Simulation summary

PBEsol gives a (010) slab of Ru2GdB2 (Fddd, No. 70) (4.4 Å thick layer) a surface formation energy of 2.11 J m⁻². HSE06 predicts that a neutral S vacancy (V_S) (next to 3 Cd and 1 Mg) in Cd4Mg2S3Se3 (P3m1, No. 156) (36-atom supercell, elemental reference states) has a defect formation energy of 3.50 eV. HSE03 predicts that a neutral S-on-Se antisite (S_Se) (site 4 of 7) in Sn2Ge2SSe7 (P3m1, No. 156) (36-atom host supercell) has a calculated largest E_g near the Fermi energy of 0.403 eV and a calculated highest occupied to lowest unoccupied eigenvalue gap of 0.403 eV. LDA gives Al7AgCa2 (P4mm, No. 99) a DOS near E_F (about ±0.4 eV) of 0.269 states/eV per atom. LDA predicts that Ga substituting for Sn in RbSn2Cl5 (I4/mcm) (25% Ga) has a net μ_spin per cell of 1 μ_B and a maximum local spin moment of 0.222 μ_B. r²SCAN+rVV10 predicts that a sheet of MnS2 (P-3m1, No. 164) (3-layer) has a maximum local spin moment of 3.108 μ_B and an atomic orbital magnetic moment (most magnetic element) of -0.001 μ_B. HSE12 gives the (10-10) surface of CmCl3 (P63/m) (19.1 Å film) a calculated E_g of 5.78 eV. AM05 predicts that a (010) slab of NiCoTe4 (C2/m, No. 12) (5.7 Å thick layer) has a calculated E_g of 0.00 eV. r²SCAN+D3(BJ) gives a sheet of CdI2-type VBr2 (2-layer) (remark: not the ground state) a maximum local spin moment of 2.719 μ_B. SCAN+rVV10 predicts that a (11-20) slab of AuLaO (R-3m, No. 166) (6.1 Å thick layer) has an electron affinity of 2.57 eV. r²SCAN-L predicts that a (10-10) slab of Al5Mn (P-62m, No. 189) (16.2 Å thick layer) has an electron work function of 3.77 eV. r²SCAN predicts that La incorporated on the Ca sublattice (La_Ca) in GaCaSrSi (Amm2, No. 38) (on 1 of 7 sublattice sites) has a DOS near E_F (about ±0.4 eV) of 0.374 states/eV per atom. r²SCAN+SOC predicts that Au2Ta3 (I4/mmm, No. 139) has a DOS near E_F (about ±0.4 eV) of 0.571 states/eV per atom. MS-PBEl gives a (001) slab of Pd4Ti3 (I4/mmm, No. 139) (10.2 Å thick layer) a DOS near E_F (about ±0.2 eV) of 1.042 states/eV per atom. r²SCAN+SOC gives Li substituting for Zn in ScHfRhZn (P4mm) (1 in 8) (remark: doubtful: it includes the strain energy of another functional's geometry) a substitution energy E_sub of 0.94 eV. r²SCAN predicts that a neutral Cl interstitial in Fr2MoOCl5 (I4mm) (36-atom cell) has a largest atomic shift in the host crystal of 0.484 angstrom. PBEsol predicts that ordered Sn0.375Ge0.625 (Pmm2, No. 25) has a DOS near E_F (about ±0.4 eV) of 0.100 states/eV per atom. r²SCAN predicts that a neutral Co-on-Nb antisite (next to 1 Co and 7 Mo) in Nb6Mo5Co (C2/m) (24-atom cell, from the pure elements) has a defect formation energy of 1.09 eV. HISS gives O incorporated on the F sublattice (O_F) (site 1 of 5) in TiZr2NaF11 (C2/m, No. 12) (on 1 of 22 sublattice sites) (remark: doubtful) a calculated largest E_g near the Fermi energy of 2.793 eV. PBEsol gives a (10-11) slab of Cu3Ag2 (R-3m, No. 166) (7.0 Å thick layer) a surface formation energy of 1.31 J m⁻². HSEsol predicts that the (100) surface of CdZn2SeTe2 (I-4m2) (8.6 Å film) has an electron affinity of 3.67 eV. r²SCAN gives As incorporated on the Ge sublattice (As_Ge) in AlV6Ge (Pm-3, No. 200) (on 1 of 4 sublattice sites) a substitution energy E_sub of -0.59 eV. r²SCAN predicts that Ge substituting for C (next to 3 Si and 1 Ti) in NbTi2Si2C5 (P3m1) (1 in 15) has a DOS near E_F (about ±0.4 eV) of 0.298 states/eV per atom. r²SCAN+D3(BJ)-ATM+SOC predicts that Cd substituting for In in La3Rh2In3 (P31m) (1 in 9) has a DOS near E_F (about ±0.4 eV) of 0.695 states/eV per atom. rVV10 gives a neutral Cl vacancy in AlSCl (P21/m) (48-atom cell) a calculated highest occupied to lowest unoccupied eigenvalue gap of 1.136 eV. r²SCAN gives a (001) slab of Mo2Ta5 (I4/mmm, No. 139) (11.4 Å thick layer) an electron work function of 4.11 eV. r²SCAN+rVV10 gives a (100) slab of IrTi2Si2 (P4/mbm, No. 127) (12.2 Å thick layer) a DOS near E_F (about ±0.2 eV) of 0.493 states/eV per atom. AM05 gives Ge incorporated on the Si sublattice (Ge_Si) (7-fold site) in AuPd2Si4 (R-3m, No. 166) (on 1 of 28 sublattice sites) (remark: doubtful: it includes the strain energy of another functional's geometry) a substitution energy E_sub of 0.29 eV. HLE17 gives Se incorporated on the P sublattice (Se_P) in a sheet of CaPS3 (on 1 of 6 sublattice sites) (remark: doubtful: the cell's symmetry or starting geometry may have kept it from a lower structure) a maximum local spin moment of 0.197 μ_B. HSE06 predicts that a (110) slab of Sn2PbS2Se (Cmc21, No. 36) (5.7 Å thick layer) has a calculated smallest valence-to-conduction band gap at the same k-point of 2.454 eV. r²SCAN gives Al4GaIn3Sb3As5 (Pm, No. 6) a ΔH_f of -0.37 eV per atom. PBEsol predicts that a neutral Mg vacancy (V_Mg) (next to 7 Mg and 7 Pd) in Pd3Mg4 (R-3, No. 148) (28-atom host supercell) (remark: doubtful: a label or description may not fit the structure that was computed) has a DOS near E_F (about ±0.4 eV) of 0.396 states/eV per atom.